Relaxed structures from a DFT study of Pd on Ge's site in Ge4SeS3 (P-1)

They can include metastable forms and reference structures, such as a clean host or a free molecule. Learned potentials proposed many of the starting structures, and made any amorphous part.

A periodic cell (Ge71PdS54Se18), relaxed in r2SCAN+rVV10:
144
Lattice="6.8548 8.5378 -10.6638 6.9353 8.5062 10.6651 10.3842 -8.4173 -10.6642" pbc="T T T"
Se 17.637 0.963 -18.136
Ge 14.55 1.115 -17.451
Ge 14.247 -0.899 -14.643
Ge 16.456 1.885 -14.635
Ge 13.075 4.754 -14.633
Ge 18.851 4.787 -14.646
Se 18.974 2.251 -14.458
Se 14.396 -3.431 -14.389
S 16.618 -0.519 -14.371
Se 13.212 2.225 -14.411
S 15.448 5.115 -14.334
S 21.227 5.145 -14.326
S 13.783 -0.568 -12.267
S 10.297 2.235 -12.254
S 16.073 2.277 -12.265
S 12.586 5.065 -12.263
S 18.356 5.068 -12.271
S 11.505 -3.38 -12.23
Ge 11.399 -0.961 -11.957
Ge 10.197 4.658 -11.975
Ge 15.969 4.695 -11.979
Ge 13.701 1.842 -11.926
Ge 12.534 7.484 -11.917
Ge 18.287 7.477 -11.895
Pd 9.911 -6.87 -9.675
Ge 12.861 -4.417 -9.406
Ge 9.318 -1.63 -9.398
Ge 15.129 -1.619 -9.387
Ge 8.14 3.948 -9.425
Ge 13.901 4.011 -9.401
Ge 19.669 3.982 -9.388
Ge 10.469 6.786 -9.398
Ge 21.931 6.79 -9.387
Ge 11.637 1.172 -9.346
Ge 17.427 1.163 -9.329
Ge 16.21 6.819 -9.339
S 10.531 -4.653 -9.154
S 8.07 6.375 -9.154
S 21.661 9.117 -9.15
S 10.364 9.227 -9.172
S 12.765 -2.017 -9.075
S 11.526 3.587 -9.072
S 13.828 6.422 -9.062
S 19.567 6.375 -9.061
S 16.079 9.236 -9.06
S 9.25 0.795 -9.046
S 15.044 0.783 -9.04
S 17.3 3.575 -9.048
S 7.621 -5.002 -7.059
S 6.395 0.693 -6.985
S 12.177 0.754 -6.98
S 5.189 6.33 -7.035
S 10.952 6.403 -7.023
S 16.731 6.378 -6.972
Se 9.797 -2.025 -6.919
Se 8.598 3.637 -6.929
Se 14.377 3.624 -6.905
Ge 7.51 6.908 -6.875
Se 13.15 9.277 -6.936
Se 18.937 9.28 -6.914
Ge 9.739 9.656 -6.894
Ge 9.996 -4.582 -6.782
Ge 6.548 -1.714 -6.699
Ge 12.308 -1.647 -6.703
Ge 8.758 1.097 -6.677
Ge 14.543 1.103 -6.676
Ge 5.38 3.93 -6.712
Ge 11.108 4.01 -6.705
Ge 16.884 3.983 -6.686
Ge 13.315 6.756 -6.695
Ge 19.096 6.754 -6.688
Ge 15.678 9.644 -6.696
Ge 8.464 -1.018 -3.958
Ge 7.284 4.649 -3.959
Ge 9.646 7.546 -3.981
Ge 11.858 10.301 -3.964
Ge 17.636 10.33 -3.957
Ge 14.241 -0.986 -3.936
Ge 5.037 1.872 -3.945
Ge 10.867 1.896 -3.931
Ge 13.082 4.634 -3.905
Ge 18.823 4.679 -3.929
Ge 15.422 7.532 -3.937
Ge 14.233 13.233 -3.942
Se 5.201 -0.658 -3.737
Se 10.975 -0.632 -3.719
Ge 16.621 1.904 -3.734
S 7.41 2.244 -3.669
Se 9.796 5.017 -3.729
S 12.02 7.899 -3.661
S 17.787 7.927 -3.651
Se 14.366 10.701 -3.739
S 16.612 13.576 -3.665
S 13.239 2.242 -3.563
S 18.959 2.279 -3.555
Se 15.58 5.005 -3.63
S 2.325 -0.687 -1.58
S 8.05 -0.605 -1.591
S 13.804 -0.613 -1.567
S 4.583 2.183 -1.564
S 10.32 2.211 -1.579
S 6.884 5.057 -1.597
S 12.638 5.071 -1.558
S 9.149 7.863 -1.611
S 14.919 7.9 -1.58
S 11.445 10.704 -1.605
S 13.752 13.524 -1.563
Ge 7.932 1.816 -1.308
S 16.093 2.259 -1.275
Ge 6.762 7.478 -1.337
Ge 12.528 7.496 -1.299
Ge 9.069 10.276 -1.294
Ge 11.352 13.129 -1.302
Ge 2.217 1.727 -1.187
Ge 13.646 1.789 -1.179
Ge 4.51 4.61 -1.234
Ge 10.261 4.633 -1.237
Ge 14.854 10.313 -1.248
Ge 16.078 4.741 -1.11
Ge 13.744 15.931 -1.133
Ge 5.897 1.124 1.226
Ge 11.614 1.129 1.263
Ge 8.225 3.935 1.313
Ge 13.978 3.972 1.297
Ge 10.488 6.786 1.261
Ge 12.811 9.598 1.318
S 5.841 3.542 1.589
S 11.59 3.552 1.604
S 8.117 6.356 1.597
S 13.881 6.396 1.6
S 10.423 9.198 1.606
S 12.699 12.015 1.587
S 2.962 3.515 3.614
S 8.729 3.511 3.673
Se 10.972 6.392 3.746
S 7.567 9.155 3.689
Se 5.206 6.373 3.763
Se 9.794 12.035 3.761
Ge 5.336 3.832 3.956
Ge 11.108 3.861 3.972
Ge 7.712 6.752 3.967
Ge 9.94 9.511 3.976
Ge 9.626 7.447 6.71
Se 6.363 7.821 7.028

A periodic cell (Ge71PdS54Se18, charge -2), relaxed in r2SCAN+rVV10:
144
Lattice="6.8548 8.5378 -10.6638 6.9353 8.5062 10.6651 10.3842 -8.4173 -10.6642" pbc="T T T"
Se 17.818 0.834 -18.352
Ge 14.646 1.092 -17.51
Ge 16.481 1.862 -14.654
Ge 14.259 -0.939 -14.648
Ge 13.088 4.744 -14.63
Ge 18.886 4.782 -14.648
S 16.635 -0.544 -14.376
Se 13.24 2.215 -14.412
S 15.46 5.099 -14.329
S 21.252 5.135 -14.307
S 13.779 -0.589 -12.277
S 10.302 2.239 -12.263
S 16.092 2.257 -12.272
S 12.593 5.059 -12.262
S 18.372 5.074 -12.276
S 11.472 -3.368 -12.241
Ge 11.382 -0.957 -11.969
Ge 10.198 4.661 -11.977
Ge 15.99 4.678 -11.98
Ge 13.716 1.821 -11.932
Ge 12.535 7.485 -11.923
Ge 18.286 7.495 -11.902
Pd 10.241 -7.134 -10.457
Ge 12.726 -4.432 -9.431
Ge 9.39 -1.745 -9.362
Ge 15.108 -1.642 -9.403
Ge 8.197 3.895 -9.425
Ge 13.921 3.996 -9.415
Ge 19.69 4.012 -9.408
Ge 10.535 6.743 -9.384
Ge 21.929 6.932 -9.426
Ge 18.583 9.624 -9.366
Ge 11.647 1.144 -9.343
Ge 17.437 1.153 -9.337
Ge 16.251 6.813 -9.344
S 10.403 -4.706 -9.173
S 21.711 9.26 -9.173
S 12.741 -1.999 -9.082
S 9.282 0.725 -9.053
S 15.056 0.77 -9.058
S 11.549 3.571 -9.067
S 17.318 3.564 -9.069
S 8.156 6.285 -9.112
S 13.857 6.405 -9.064
S 19.553 6.401 -9.076
S 10.477 9.171 -9.125
S 16.162 9.217 -9.06
S 5.216 6.373 -7.084
S 7.638 -5.017 -7.026
S 6.428 0.662 -7.003
S 12.185 0.746 -6.981
S 11.007 6.37 -7.003
S 16.748 6.382 -6.984
Se 9.818 -2.054 -6.875
Se 8.635 3.579 -6.928
Se 14.404 3.603 -6.921
Se 13.221 9.251 -6.936
Se 18.985 9.267 -6.876
Ge 10.036 -4.658 -6.842
Ge 7.57 6.897 -6.829
Ge 9.765 9.618 -6.836
Ge 6.579 -1.743 -6.727
Ge 12.319 -1.66 -6.705
Ge 8.804 1.042 -6.698
Ge 14.556 1.082 -6.685
Ge 5.389 3.986 -6.731
Ge 11.136 3.975 -6.697
Ge 16.909 3.983 -6.701
Ge 13.372 6.734 -6.696
Ge 19.122 6.747 -6.7
Ge 15.739 9.623 -6.706
Ge 8.467 -1.03 -3.96
Ge 10.82 1.888 -3.97
Ge 16.654 1.883 -3.983
Ge 7.292 4.627 -3.969
Ge 13.061 4.653 -3.964
Ge 9.654 7.537 -3.992
Ge 15.414 7.584 -3.974
Ge 11.883 10.292 -3.975
Ge 17.656 10.342 -3.965
Ge 14.294 -0.996 -3.925
Ge 5.04 1.884 -3.874
Ge 18.835 4.619 -3.913
Ge 14.21 13.242 -3.883
Se 8.616 10.656 -3.802
Se 14.394 10.686 -3.766
Se 5.195 -0.658 -3.732
Se 10.974 -0.639 -3.729
S 7.445 2.225 -3.688
S 13.193 2.25 -3.665
Se 4.022 4.955 -3.708
Se 9.808 5.009 -3.749
Se 15.566 5.051 -3.741
S 12.029 7.886 -3.683
S 17.788 7.942 -3.667
S 16.601 13.593 -3.652
S 18.942 2.264 -3.443
S 8.054 -0.612 -1.595
S 13.793 -0.583 -1.577
S 10.339 2.206 -1.608
S 16.014 2.313 -1.623
S 6.919 5.041 -1.596
S 12.662 5.057 -1.599
S 9.165 7.852 -1.614
S 14.929 7.888 -1.613
S 11.47 10.673 -1.604
S 2.36 -0.713 -1.519
S 4.668 2.161 -1.529
S 13.781 13.452 -1.54
Ge 7.93 1.817 -1.329
Ge 13.634 1.84 -1.287
Ge 10.287 4.613 -1.258
Ge 6.778 7.449 -1.347
Ge 12.55 7.482 -1.321
Ge 9.101 10.267 -1.303
Ge 14.853 10.319 -1.276
Ge 11.434 13.108 -1.276
Ge 4.546 4.523 -1.212
Ge 16.022 4.739 -1.238
Ge 2.049 1.651 -0.964
Ge 13.783 16.098 -0.93
Ge 5.963 1.086 1.218
Ge 8.236 3.917 1.31
Ge 14.05 3.908 1.321
Ge 10.501 6.777 1.262
Ge 12.832 9.593 1.314
S 5.859 3.516 1.589
S 11.651 3.516 1.6
S 8.128 6.344 1.603
S 13.934 6.34 1.588
S 10.438 9.192 1.603
S 12.733 12.006 1.583
S 2.928 3.496 3.577
S 8.761 3.496 3.661
Se 10.995 6.378 3.735
S 7.585 9.153 3.688
Se 9.805 12.039 3.746
Se 5.209 6.359 3.752
Ge 5.289 3.811 3.941
Ge 11.133 3.845 3.952
Ge 7.718 6.742 3.974
Ge 9.966 9.512 3.975
Ge 9.606 7.471 6.774
Se 6.377 7.832 7.141

A periodic cell (Ge71PdS54Se18, charge -2), relaxed in r2SCAN+rVV10:
144
Lattice="6.8548 8.5378 -10.6638 6.9353 8.5062 10.6651 10.3842 -8.4173 -10.6642" pbc="T T T"
Se 17.814 0.831 -17.794
Ge 14.647 1.099 -17.549
Ge 14.261 -0.928 -14.66
Ge 16.524 1.824 -14.738
Ge 18.875 4.78 -14.654
Ge 13.081 4.749 -14.641
Se 14.383 -3.449 -14.379
S 16.639 -0.572 -14.352
Se 13.221 2.227 -14.424
S 15.443 5.115 -14.34
S 21.236 5.159 -14.307
S 11.434 -3.355 -12.258
S 13.761 -0.574 -12.299
S 10.301 2.265 -12.255
S 16.086 2.267 -12.313
S 12.577 5.073 -12.276
S 18.36 5.089 -12.291
Ge 11.367 -0.939 -11.988
Ge 10.185 4.687 -11.975
Ge 15.977 4.669 -11.993
Ge 13.726 1.844 -11.948
Ge 12.506 7.496 -11.925
Ge 18.273 7.509 -11.926
Pd 10.168 -7.07 -10.632
Ge 12.731 -4.498 -9.397
Ge 9.361 -1.718 -9.39
Ge 15.078 -1.647 -9.413
Ge 11.636 1.15 -9.37
Ge 17.409 1.168 -9.363
Ge 8.155 3.986 -9.409
Ge 13.892 4.011 -9.431
Ge 19.681 4.035 -9.413
Ge 16.222 6.821 -9.376
Ge 21.984 6.935 -9.39
Ge 10.46 6.788 -9.345
S 10.427 -4.827 -9.175
S 21.801 9.259 -9.199
S 12.72 -2.042 -9.103
S 9.264 0.731 -9.068
S 15.029 0.777 -9.069
S 11.527 3.573 -9.086
S 17.302 3.581 -9.094
S 13.832 6.423 -9.072
S 19.579 6.429 -9.079
S 10.373 9.197 -9.06
S 16.145 9.231 -9.1
S 8.099 6.368 -9.02
S 7.626 -5.009 -7.051
S 6.404 0.679 -7.026
S 12.156 0.743 -7.012
S 5.191 6.378 -7.028
S 10.992 6.373 -6.985
S 16.735 6.405 -7.019
Ge 10.023 -4.662 -6.851
Se 9.807 -2.077 -6.912
Se 8.622 3.578 -6.921
Se 14.387 3.619 -6.946
Se 13.226 9.272 -6.943
Se 18.989 9.289 -6.923
Ge 6.563 -1.727 -6.753
Ge 12.306 -1.671 -6.739
Ge 8.776 1.054 -6.712
Ge 14.521 1.097 -6.707
Ge 5.362 3.988 -6.725
Ge 11.127 3.972 -6.717
Ge 16.894 4.005 -6.731
Ge 13.355 6.753 -6.705
Ge 19.108 6.77 -6.718
Ge 9.84 9.624 -6.688
Ge 15.747 9.632 -6.747
Ge 7.554 6.826 -6.648
Ge 16.631 1.897 -4.085
Ge 8.434 -1.02 -3.964
Ge 10.762 1.898 -3.999
Ge 7.255 4.634 -3.952
Ge 13.004 4.697 -3.975
Ge 9.64 7.547 -3.993
Ge 15.39 7.631 -3.994
Ge 11.871 10.329 -3.955
Ge 17.64 10.373 -3.962
Ge 14.243 -0.975 -3.941
Ge 5.006 1.882 -3.894
Ge 18.805 4.665 -3.926
Ge 14.209 13.264 -3.89
Se 15.52 5.099 -3.772
Se 8.636 10.662 -3.758
Se 5.182 -0.657 -3.743
Se 10.943 -0.631 -3.747
S 7.396 2.228 -3.67
S 13.124 2.284 -3.713
Se 9.771 5.02 -3.746
S 12.007 7.918 -3.679
S 17.766 7.968 -3.68
Se 14.383 10.715 -3.749
S 16.599 13.594 -3.663
Se 16.727 -0.569 -3.591
S 18.914 2.283 -3.511
S 15.938 2.379 -1.761
S 2.346 -0.69 -1.564
S 8.024 -0.605 -1.597
S 13.773 -0.545 -1.601
S 10.301 2.216 -1.63
S 6.878 5.042 -1.578
S 12.632 5.08 -1.603
S 9.151 7.862 -1.621
S 14.91 7.914 -1.628
S 11.467 10.713 -1.578
S 4.583 2.171 -1.545
S 13.761 13.534 -1.546
Ge 13.593 1.883 -1.351
Ge 7.901 1.817 -1.321
Ge 10.258 4.625 -1.262
Ge 15.979 4.769 -1.283
Ge 6.762 7.456 -1.323
Ge 12.53 7.506 -1.322
Ge 9.098 10.281 -1.263
Ge 14.857 10.343 -1.269
Ge 11.406 13.152 -1.271
Ge 4.498 4.547 -1.215
Ge 1.987 1.676 -1.076
Ge 13.763 16.16 -1.037
Ge 5.856 1.102 1.236
Ge 10.477 6.791 1.245
Ge 11.701 1.107 1.262
Ge 8.195 3.923 1.297
Ge 14.031 3.918 1.297
Ge 12.811 9.629 1.296
S 5.814 3.536 1.603
S 11.629 3.536 1.584
S 8.106 6.352 1.58
S 13.911 6.353 1.562
S 10.417 9.209 1.599
S 12.701 12.044 1.585
S 2.923 3.505 3.629
S 8.75 3.506 3.64
Se 5.19 6.384 3.744
Se 10.98 6.395 3.718
S 7.559 9.163 3.667
Se 9.781 12.058 3.74
Ge 11.119 3.864 3.936
Ge 7.702 6.752 3.947
Ge 5.281 3.843 3.959
Ge 9.934 9.534 3.962
Ge 9.605 7.464 6.736

A periodic cell (Ge71PdS54Se18, charge -2), relaxed in r2SCAN+rVV10:
144
Lattice="6.8548 8.5378 -10.6638 6.9353 8.5062 10.6651 10.3842 -8.4173 -10.6642" pbc="T T T"
Se 17.823 0.833 -17.849
Ge 14.649 1.11 -17.536
Ge 14.257 -0.925 -14.652
Ge 16.508 1.843 -14.703
Ge 13.086 4.755 -14.635
Ge 18.874 4.794 -14.647
Se 14.385 -3.445 -14.37
Se 13.227 2.233 -14.418
S 16.632 -0.557 -14.349
S 15.45 5.119 -14.332
S 21.237 5.172 -14.304
S 13.762 -0.568 -12.289
S 16.087 2.276 -12.294
S 12.585 5.08 -12.271
S 18.363 5.102 -12.284
S 11.441 -3.348 -12.249
S 10.303 2.27 -12.248
Ge 11.369 -0.934 -11.978
Ge 10.194 4.693 -11.968
Ge 15.981 4.685 -11.984
Ge 13.722 1.848 -11.941
Ge 12.518 7.505 -11.92
Ge 18.28 7.524 -11.919
Pd 10.166 -7.086 -10.616
Ge 12.733 -4.488 -9.397
Ge 9.363 -1.708 -9.382
Ge 15.081 -1.638 -9.413
Ge 11.638 1.158 -9.365
Ge 17.411 1.177 -9.358
Ge 8.165 3.985 -9.402
Ge 13.9 4.019 -9.424
Ge 19.683 4.045 -9.408
Ge 16.231 6.833 -9.367
Ge 21.98 6.948 -9.39
Ge 10.476 6.791 -9.342
S 10.429 -4.815 -9.168
S 21.794 9.27 -9.189
S 12.723 -2.034 -9.101
S 9.265 0.743 -9.064
S 15.03 0.786 -9.067
S 11.533 3.58 -9.08
S 17.305 3.59 -9.092
S 13.841 6.432 -9.066
S 19.577 6.437 -9.073
S 10.392 9.202 -9.063
S 16.149 9.243 -9.089
S 8.113 6.368 -9.022
S 7.631 -4.999 -7.042
S 6.407 0.689 -7.017
S 12.159 0.751 -7.008
S 5.196 6.389 -7.031
S 11.001 6.382 -6.98
S 16.736 6.41 -7.011
Se 9.809 -2.067 -6.905
Se 8.627 3.584 -6.916
Se 14.39 3.626 -6.936
Se 13.23 9.279 -6.936
Se 18.99 9.297 -6.912
Ge 10.03 -4.656 -6.844
Ge 6.563 -1.716 -6.743
Ge 12.308 -1.663 -6.736
Ge 8.78 1.059 -6.706
Ge 14.525 1.104 -6.704
Ge 5.367 4 -6.723
Ge 11.132 3.981 -6.71
Ge 16.898 4.01 -6.726
Ge 7.559 6.839 -6.657
Ge 13.364 6.76 -6.698
Ge 19.109 6.777 -6.711
Ge 9.837 9.63 -6.696
Ge 15.749 9.641 -6.734
Ge 16.634 1.91 -4.071
Ge 8.445 -1.014 -3.958
Ge 10.77 1.914 -3.991
Ge 13.009 4.711 -3.97
Ge 9.64 7.563 -3.986
Ge 15.394 7.639 -3.989
Ge 17.644 10.376 -3.954
Ge 14.245 -0.961 -3.937
Ge 5.015 1.893 -3.883
Ge 7.262 4.643 -3.948
Ge 18.809 4.67 -3.919
Ge 11.867 10.345 -3.946
Ge 14.215 13.274 -3.891
Se 15.526 5.106 -3.762
Se 8.625 10.676 -3.757
Se 5.19 -0.648 -3.737
Se 10.951 -0.615 -3.74
S 7.407 2.237 -3.669
S 13.133 2.299 -3.707
Se 9.778 5.036 -3.74
S 12.007 7.933 -3.671
S 17.769 7.974 -3.671
Se 14.382 10.728 -3.738
S 16.603 13.602 -3.656
Se 16.73 -0.559 -3.59
S 18.913 2.294 -3.492
S 15.946 2.384 -1.743
S 2.35 -0.692 -1.56
S 8.035 -0.594 -1.593
S 13.779 -0.533 -1.594
S 10.307 2.227 -1.624
S 6.887 5.055 -1.575
S 12.634 5.093 -1.598
S 9.15 7.876 -1.615
S 14.912 7.926 -1.621
S 11.461 10.733 -1.572
S 4.598 2.176 -1.539
S 13.759 13.559 -1.545
Ge 7.906 1.83 -1.317
Ge 13.596 1.896 -1.344
Ge 10.26 4.637 -1.258
Ge 15.987 4.777 -1.272
Ge 6.761 7.466 -1.32
Ge 12.531 7.519 -1.318
Ge 9.092 10.296 -1.264
Ge 14.86 10.351 -1.255
Ge 11.4 13.173 -1.271
Ge 4.509 4.546 -1.208
Ge 1.983 1.675 -1.051
Ge 13.771 16.149 -1.042
Ge 5.876 1.107 1.24
Ge 11.704 1.116 1.273
Ge 8.202 3.935 1.307
Ge 14.033 3.927 1.308
Ge 10.479 6.804 1.253
Ge 12.812 9.637 1.305
S 5.823 3.541 1.607
S 11.632 3.546 1.595
S 8.108 6.364 1.587
S 13.913 6.364 1.572
S 10.418 9.222 1.607
S 12.709 12.05 1.589
S 2.927 3.511 3.627
S 8.75 3.515 3.651
Se 5.19 6.392 3.744
Se 10.98 6.406 3.727
S 7.56 9.174 3.67
Se 9.785 12.069 3.745
Ge 11.119 3.876 3.945
Ge 5.283 3.85 3.96
Ge 7.7 6.763 3.955
Ge 9.934 9.547 3.97
Ge 9.613 7.474 6.74

A periodic cell (Ge31PdS24Se8, charge -2), relaxed in r2SCAN+rVV10 with forces of up to 0.19 eV/Å left:
64
Lattice="2.3529 -11.3034 -0.0003 -11.5463 -0.0593 -0.0006 -3.515 2.8268 -10.6645" pbc="T T T"
Pd -12.907 -7.188 -10.542
Ge -6.738 -7.517 -9.365
Ge -10.363 -4.606 -9.421
Ge -13.677 -1.882 -9.361
Ge -8.019 -1.789 -9.416
Ge -5.686 1.081 -9.391
Ge -4.415 -4.691 -9.325
Ge -11.397 0.975 -9.301
S -3.468 -7.908 -9.15
S -12.671 -4.932 -9.165
S -6.821 -5.078 -9.061
S -4.535 -2.26 -9.071
S -10.383 -2.182 -9.059
S -13.766 0.543 -9.053
S -8.086 0.607 -9.064
S -9.1 -7.921 -9.037
Se -0.523 -7.791 -7.339
S -9.755 -5.041 -7.076
S -5.132 0.612 -7.054
S -3.877 -5.106 -7.007
Se -6.261 -7.851 -6.878
Se -7.473 -2.194 -6.936
Se -1.711 -2.131 -6.864
S -10.886 0.595 -6.929
Ge -3.675 -7.529 -6.818
Ge -1.475 -4.727 -6.821
Ge -9.71 -7.451 -6.708
Ge -7.392 -4.729 -6.734
Ge -10.755 -1.809 -6.67
Ge -4.949 -1.778 -6.735
Ge -8.497 0.947 -6.691
Ge -2.763 1.118 -6.718
Ge -9.893 -9.552 -4.057
Ge -1.976 -6.72 -4.016
Ge -4.263 -9.501 -3.909
Ge -7.715 -6.798 -3.913
Ge -5.305 -3.886 -3.937
Ge -11.155 -3.846 -3.924
Ge -8.901 -1.114 -3.936
Ge -3.086 -1.086 -3.949
Se -10.989 -6.395 -3.811
S -1.863 -9.125 -3.749
Se -5.188 -6.413 -3.695
S -8.752 -3.516 -3.668
Se -6.384 -0.739 -3.744
S -2.943 -3.49 -3.617
Se -12.153 -0.717 -3.565
S -7.604 -9.169 -3.459
S 0.976 -9.031 -1.721
S -8.145 -6.304 -1.578
S -2.283 -6.347 -1.606
S -5.823 -3.514 -1.589
S -0.025 -3.528 -1.562
S -9.203 -0.756 -1.56
S -3.547 -0.621 -1.604
S -4.606 -9.193 -1.543
Ge -1.391 -9.491 -1.374
Ge 0.993 -6.611 -1.309
Ge -8.229 -3.883 -1.308
Ge -2.361 -3.926 -1.255
Ge -5.9 -1.083 -1.251
Ge -4.653 -6.817 -1.199
Ge -7.195 -9.705 -1.029
Ge -11.582 -0.942 -1.007

A periodic cell (Ge71PdS54Se18, charge -2), relaxed in r2SCAN+rVV10:
144
Lattice="6.8548 8.5378 -10.6638 6.9353 8.5062 10.6651 10.3842 -8.4173 -10.6642" pbc="T T T"
Se 17.825 0.834 -18.001
Ge 14.645 1.102 -17.537
Ge 14.242 -0.922 -14.661
Ge 16.473 1.864 -14.689
Ge 18.867 4.796 -14.658
Ge 13.074 4.755 -14.64
Se 18.986 2.257 -14.452
Se 14.376 -3.443 -14.379
S 16.617 -0.539 -14.368
Se 13.212 2.231 -14.425
S 15.439 5.123 -14.335
S 21.229 5.165 -14.309
S 11.432 -3.35 -12.253
S 13.75 -0.566 -12.298
S 10.29 2.265 -12.257
S 16.076 2.278 -12.292
S 12.571 5.078 -12.278
S 18.349 5.098 -12.293
Ge 11.355 -0.936 -11.986
Ge 10.178 4.688 -11.977
Ge 15.969 4.692 -11.988
Ge 13.706 1.849 -11.948
Ge 12.506 7.504 -11.927
Ge 18.267 7.52 -11.924
Pd 10.179 -7.081 -10.593
Ge 12.72 -4.473 -9.414
Ge 9.359 -1.716 -9.382
Ge 15.074 -1.633 -9.416
Ge 11.628 1.155 -9.369
Ge 17.405 1.174 -9.362
Ge 8.163 3.962 -9.414
Ge 13.89 4.016 -9.43
Ge 19.673 4.038 -9.415
Ge 10.485 6.78 -9.359
Ge 16.227 6.83 -9.37
Ge 21.962 6.942 -9.402
S 10.412 -4.786 -9.176
S 21.774 9.265 -9.191
S 12.716 -2.023 -9.105
S 9.257 0.74 -9.068
S 15.024 0.788 -9.071
S 11.523 3.577 -9.088
S 17.294 3.587 -9.097
S 13.835 6.429 -9.074
S 19.564 6.43 -9.08
S 10.415 9.194 -9.082
S 16.148 9.238 -9.089
S 8.118 6.346 -9.05
S 5.195 6.385 -7.052
S 7.626 -5.007 -7.046
S 6.399 0.683 -7.023
S 12.151 0.751 -7.01
S 10.997 6.378 -6.994
S 16.731 6.408 -7.014
Se 9.799 -2.061 -6.902
Se 8.618 3.586 -6.924
Se 14.385 3.624 -6.944
Se 13.228 9.271 -6.949
Se 18.985 9.29 -6.915
Ge 10.023 -4.657 -6.849
Ge 6.558 -1.722 -6.75
Ge 12.299 -1.661 -6.737
Ge 8.773 1.057 -6.713
Ge 14.516 1.102 -6.707
Ge 5.368 3.996 -6.735
Ge 11.125 3.977 -6.717
Ge 16.893 4.008 -6.731
Ge 13.36 6.753 -6.706
Ge 19.106 6.772 -6.716
Ge 7.559 6.858 -6.704
Ge 9.815 9.63 -6.731
Ge 15.742 9.641 -6.735
Ge 16.628 1.901 -4.061
Ge 8.431 -1.011 -3.965
Ge 10.77 1.908 -3.996
Ge 7.251 4.645 -3.961
Ge 13.009 4.695 -3.976
Ge 9.632 7.555 -4.004
Ge 15.385 7.624 -3.993
Ge 11.857 10.33 -3.965
Ge 17.627 10.372 -3.963
Ge 14.242 -0.97 -3.939
Ge 5.001 1.893 -3.889
Ge 18.801 4.662 -3.922
Ge 14.201 13.263 -3.894
Se 9.768 5.03 -3.752
Se 15.522 5.091 -3.764
Se 14.373 10.711 -3.759
Se 5.174 -0.648 -3.741
Se 10.94 -0.619 -3.745
S 7.394 2.241 -3.678
S 13.134 2.286 -3.705
S 12 7.922 -3.687
S 17.759 7.969 -3.68
S 16.59 13.603 -3.662
Se 16.724 -0.566 -3.577
S 18.911 2.288 -3.489
S 15.952 2.37 -1.728
S 2.341 -0.69 -1.554
S 8.023 -0.592 -1.6
S 13.767 -0.542 -1.596
S 10.301 2.227 -1.631
S 6.875 5.058 -1.589
S 12.627 5.085 -1.606
S 9.136 7.874 -1.632
S 14.9 7.912 -1.631
S 11.452 10.713 -1.59
S 13.753 13.52 -1.554
S 4.593 2.18 -1.542
Ge 7.899 1.831 -1.326
Ge 13.595 1.883 -1.339
Ge 10.253 4.636 -1.267
Ge 15.98 4.768 -1.27
Ge 6.749 7.469 -1.34
Ge 12.52 7.509 -1.329
Ge 9.081 10.292 -1.292
Ge 14.845 10.343 -1.275
Ge 11.4 13.151 -1.275
Ge 4.499 4.554 -1.216
Ge 1.995 1.676 -1.048
Ge 13.757 16.151 -1.016
Ge 5.892 1.101 1.226
Ge 10.47 6.802 1.249
Ge 11.702 1.113 1.272
Ge 8.198 3.933 1.298
Ge 14.028 3.922 1.305
Ge 12.807 9.628 1.298
S 5.821 3.538 1.593
S 11.627 3.542 1.59
S 8.1 6.361 1.58
S 13.908 6.356 1.565
S 10.411 9.219 1.6
S 12.703 12.04 1.577
S 2.92 3.51 3.604
S 8.746 3.515 3.642
Se 5.185 6.386 3.739
Se 10.974 6.402 3.721
S 7.55 9.171 3.665
Se 9.783 12.064 3.736
Ge 5.276 3.843 3.946
Ge 11.115 3.872 3.94
Ge 7.696 6.76 3.949
Ge 9.927 9.543 3.963
Ge 9.593 7.476 6.746

A periodic cell (Ge31PdS24Se8, charge -1, atomic moments summing to 0.8 μB), relaxed in r2SCAN+rVV10 with forces of up to 0.13 eV/Å left:
64
Lattice="2.3529 -11.3034 -0.0003 -11.5463 -0.0593 -0.0006 -3.515 2.8268 -10.6645" pbc="T T T"
Pd -1.235 -8.757 -9.51
Ge -6.794 -7.454 -9.391
Ge -10.462 -4.579 -9.416
Ge -13.716 -1.945 -9.353
Ge -8.097 -1.723 -9.411
Ge -5.726 1.039 -9.353
Ge -4.475 -4.662 -9.325
Ge -11.366 1.004 -9.251
S -3.486 -7.874 -9.204
S -9.149 -7.884 -9.078
S -6.888 -5.033 -9.082
S -12.772 -4.848 -9.133
S -4.565 -2.244 -9.061
S -10.434 -2.151 -9.046
S -8.219 0.65 -9.025
S -13.743 0.626 -8.946
Se -0.587 -7.763 -7.187
S -9.807 -5.024 -7.068
S -3.95 -5.067 -7
S -5.188 0.602 -6.981
Se -6.278 -7.801 -6.913
Se -7.522 -2.161 -6.938
S -10.936 0.649 -6.889
Ge -3.719 -7.487 -6.842
Ge -9.681 -7.418 -6.758
Ge -1.557 -4.645 -6.807
Se -1.771 -2.058 -6.846
Ge -7.442 -4.691 -6.745
Ge -10.803 -1.765 -6.657
Ge -5.001 -1.787 -6.704
Ge -8.55 0.992 -6.657
Ge -2.822 1.094 -6.568
Ge -9.928 -9.472 -3.966
Ge -4.15 -9.497 -3.974
Ge -7.688 -6.748 -3.961
Ge -1.942 -6.711 -3.967
Ge -5.308 -3.862 -3.964
Ge -8.832 -1.12 -3.99
Ge -11.106 -3.841 -3.922
Ge -3.111 -1.072 -3.938
S -1.783 -9.111 -3.663
Se -10.972 -6.365 -3.727
Se -5.177 -6.38 -3.725
Se -12.153 -0.692 -3.693
Se -6.336 -0.721 -3.718
S -7.546 -9.14 -3.624
S -8.721 -3.514 -3.649
S -2.941 -3.478 -3.639
S -4.652 -9.157 -1.59
S 1.156 -9.104 -1.601
S -8.082 -6.317 -1.581
S -2.312 -6.293 -1.588
S -5.792 -3.506 -1.586
S -9.222 -0.697 -1.622
S -3.463 -0.66 -1.564
S -0.034 -3.42 -1.526
Ge -1.207 -9.534 -1.261
Ge -8.188 -3.895 -1.28
Ge -2.442 -3.869 -1.262
Ge -7.028 -9.576 -1.25
Ge -10.455 -6.759 -1.222
Ge -4.688 -6.74 -1.22
Ge -11.555 -1.085 -1.236
Ge -5.845 -1.083 -1.21
